{"compound": "cubic AlAs", "system": "-0.75% uniaxial strain along [111]", "method": "GGA-PBE", "harmonic mean of the directional hole effective masses [m0]": 0.228, "energy relative to the unstrained structure [meV/atom]": 0.523, "uniaxial stress (+ tensile, − compressive) [GPa]": -0.917}